Computed values

[PW91] Ag2PbO2 in #15, nitrogen substitutional on oxygen (NO), N doping level: 12.5% (remark: doubtful: the moment doesn't fit the electron count, so bands are partly filled on this k-mesh): total spin magnetic moment of the cell = 0.804 μB, largest local magnetic moment (spin contribution) = 0.378 μB
[DFT (PBE)] LaYNb2O8 in C2, neutral La interstitial, 24-atom cell (remark: doubtful): total spin magnetic moment of the cell = 0.080 μB, largest local magnetic moment (spin contribution) = 0.021 μB